compound & space group & theory & unscreened plasma energy of free electrons [eV] & lowest plasmon [eV] & plasmonic quality −ε1/ε2 at 633 nm & sunlight absorbed by an opaque piece [%] & daylight through a 10 nm film [%] & width of hyperbolic range [eV] \\
\hline
CoPd8 & I4/mmm & r2SCAN meta-GGA & 5.88 & 7.87 & 0.76 & 26 & 21 & 0.00 \\